We ran transition-state theory on rev-vdW-DF2//r2SCAN+rVV10 on methoxo(methyl)bis(methylcyclopentadienyl)hafnium adsorbed on Mo(110) (clean surface) (at a gas pressure of 10 Pa, in a 1.12 nm² simulation cell) (remark: this method missed its lab check on desorption; crowded by its periodic images; the adsorbed molecule has a nearly broken bond) and found that its lg θeq for molecular adsorption at 250 °C, with no reactions considered is 0.0.
We ran transition-state theory on optB88-vdW//r2SCAN+rVV10 on (cyclopentadienyl)tris(dimethylamido)hafnium adsorbed on a full inhibitor layer of HCOOH (bound by HCOOH + OH* → CHO2* + H2O; 4.1 per nm²), less one molecule per cell, on a-SiO₂ with a surface OH coverage of 4.1 per nm² (at a gas pressure of 10 Pa, in a 1.45 nm² simulation cell) (remark: not checked against measurements; one patch of a glass that a learned potential made; the slab has a lower form; with estimated vibrations) and found that its lg θeq for molecular adsorption at 250 °C, with no reactions considered is -3.7.